Calculated properties

With r²SCAN, we obtain for hexagonal Ti$_{6}$PdSn$_{2}$ (space group P$\bar{6}$2m, #189) a N(E$_{F}$) including spin-orbit coupling of 0.65 per eV per atom.

With r²SCAN+rVV10 shifted to the HSE06 gap, we obtain for trigonal Gd$_{2}$SiAt$_{2}$ (space group P$\bar{3}$m1, #164) a n$_{o}$(589 nm) of 1.97 and a real part of the refractive index for E ∥ c at 589 nm of 3.33.